Crystal; System; Method; Remark; Surface energy σ (mean of both faces, relative to the crystal and free H2O at 0 K) [J m⁻²]; Energy above the monoclinic bulk (space group P21/c), with H2O referenced to the free molecule at 0 K [meV per cation]
a free-standing (011) film of 8 cation layers cut from polar orthorhombic (Pca21) Hf0.5Zr0.5O2; polar axis c, Hf and Zr in alternate planes, with 3 H2O taken up on each face and 1 × (H⁺ taken off on the positive face and H⁺ added on the negative face) per 37 Å² cell; LDA on r²SCAN+rVV10 geometries; not checked against measurements; -0.51; -106.4